formula, symmetry, functional, arithmetic mean of the Voigt and Reuss shear moduli [GPa], Hill-averaged Young's modulus [GPa], c11 [GPa], c12 [GPa], c13 [GPa], c33 [GPa]
trigonal HfSnSSe3, P3m1, DFT (LDA), 27.73, 69.40, 130.4, 33.22, 19.17, 55.00